Calculated properties

LAK on r2SCAN geometries predicts that an O atom (bonded to 1 Ga and 2 Zn; 3.69 Å from the defect) at interstitial H (charge -1; as a hydroxyl; nearest metals Zn at 2.5 Å, Zn at 2.5 Å, Zn at 2.7 Å, Zn at 3.2 Å and Zn at 3.6 Å) in low-density a-InGaZnO4 (ρ = 5.53 g/cm³) (remark: such values missed their lab check; a learned potential made the glass; it may ionize in a larger cell; metals trap two of the electrons, and in HSE06 such forms are almost never as stable as charge +1; includes a lasting rearrangement of the glass) has a ¹⁷O quadrupolar coupling constant C_Q of 4.59 MHz.